Computed values

With DFT-PBEsol, we obtain for rhombohedral Pb₃SnS₄ in #166 (fixed Pb₃SnSe₄ cell) (remark: without LO-TO splitting) a maximum zone-center phonon frequency (no LO-TO splitting) of 207 cm⁻¹.